DFT results

At the r2SCAN level, Bi-doped ZnO (P63mc, 6.25% of Zn sites substituted, 2.6×10²¹ cm⁻³) (non-SOC calculation, ordered array of neutral impurities, host at its undoped r2SCAN lattice constants) (remark: the same calculation in HSE06 missed its lab check) shows a theoretical Δ(EC − EV) on doping for the host-like band edges of 0.599 eV.

According to LAK on r2SCAN geometries, substitutionally Cl-doped MgZnO2 (Pmc21, 6.25% of O sites, 2.6×10²¹ cm⁻³) (ordered alloy, periodic array of neutral dopants, site beside 2 Mg and 2 Zn, at the undoped r2SCAN lattice, site symmetry m, no spin-orbit coupling) (remark: the same calculation in HSE06 missed its lab check; another form is close in energy, and other methods may prefer it) has a theoretical Δ(EC − EV) on doping for the host-like band edges of 0.184 eV.

According to HSE06 on r2SCAN geometries, crystalline Si3Ge (P-4m2) with 3.8×10²⁰ cm⁻³ of Bi impurities at 1.04% Si-site occupancy (ordered (non-random) alloy, ordered array of neutral dopants, site adjacent to 2 Si and 2 Ge atoms, undoped-host r2SCAN cell, site point group C2v, SOC off) (remark: this method missed its lab check; another form is close in energy, and other methods may prefer it) has a theoretical Δ(EC − EV) on doping for the host-like band edges of -0.028 eV.

According to LAK on r2SCAN geometries, InSb (F-43m) with Mg replacing 1.56% of the In atoms (2.3×10²⁰ cm⁻³) (periodically arranged neutral impurities, cell dimensions from r2SCAN+rVV10 for the undoped crystal, no spin-orbit interaction) (remark: the same calculation in HSE06 missed its lab check) has a theoretical Δ(EC − EV) on doping for the host-like band edges of 0.023 eV.

According to HSE06 on r2SCAN geometries, hexagonal InN (P63mc) in which S substitutes for 2.78% of the N (dopant concentration 8.9×10²⁰ cm⁻³) (non-SOC calculation, ordered array of neutral impurities, host at its undoped r2SCAN lattice constants) (remark: this method missed its lab check) has a theoretical Δ(EC − EV) on doping for the host-like band edges of -0.030 eV.

At the LAK on r2SCAN geometries level, rhombohedral InGaZnO4 (R3m) with Re substituting for 11.1% of the Zn (1.4×10²¹ dopants per cm³) (Ga/Zn layered crystal (distinct Ga and Zn layers), neutral dopant superlattice, pristine r2SCAN lattice constants, dopant site symmetry 1, without spin-orbit coupling) (remark: the same calculation in HSE06 missed its lab check; another form is close in energy, and other methods may prefer it) shows a theoretical Δ(EC − EV) on doping for the host-like band edges of 0.273 eV.

According to TASK on r2SCAN geometries, cubic SrTiO3 (Pm-3m) with Si at 3.7% of the Ti positions and a dopant density of 6.2 × 10²⁰ /cm³ (non-SOC calculation, ordered array of neutral impurities, host at its undoped r2SCAN lattice constants) (remark: the same calculation in HSE06 missed its lab check) has a theoretical Δ(EC − EV) on doping for the host-like band edges of -0.033 eV.

At the TASK on r2SCAN geometries level, crystalline Si3Ge (P-4m2) with 2.5×10²⁰ cm⁻³ of Te impurities at 0.694% Si-site occupancy (ordered (non-random) alloy, ordered array of neutral dopants, site adjacent to 2 Si and 2 Ge atoms, undoped-host r2SCAN cell, site point group C2v, SOC off) (remark: not checked against measurements; another form is close in energy, and other methods may prefer it; its carriers are neither clearly free nor bound) shows a theoretical Δ(EC − EV) on doping for the host-like band edges of -0.030 eV.

At the r2SCAN level, Se-substituted SnO2 (P42/mnm, 1.04% of the O sublattice, dopant concentration 5.7×10²⁰ cm⁻³) (neutral dopants in periodic images, cell of undoped host at r2SCAN, Cs, no SOC) (remark: the same calculation in HSE06 missed its lab check; another form is close in energy, and other methods may prefer it; other states lie between the host-like edges) shows a theoretical Δ(EC − EV) on doping for the host-like band edges of 0.099 eV.

At the r2SCAN level, AlAs (F-43m) with S replacing 1.56% of the As atoms (3.4×10²⁰ cm⁻³) (non-SOC calculation, ordered array of neutral impurities, host at its undoped r2SCAN lattice constants) (remark: the same calculation in HSE06 missed its lab check) shows a theoretical Δ(EC − EV) on doping for the host-like band edges of -0.010 eV.

According to r2SCAN, CdS:Br (wurtzite, P6₃mc) with Br replacing 1.39% of the S atoms (2.8×10²⁰ cm⁻³) (periodically arranged neutral impurities, cell dimensions from r2SCAN+rVV10 for the undoped crystal, no spin-orbit interaction) (remark: the same calculation in HSE06 missed its lab check) has a theoretical Δ(EC − EV) on doping for the host-like band edges of -0.010 eV.

At the r2SCAN level, Ta-doped Zn2SnO4 (P4122), 12.5% Ta_Sn, 1.5×10²¹ cm⁻³ (non-SOC calculation, ordered array of neutral impurities, host at its undoped r2SCAN lattice constants) (remark: the same calculation in HSE06 missed its lab check) shows a theoretical Δ(EC − EV) on doping for the host-like band edges of 0.154 eV.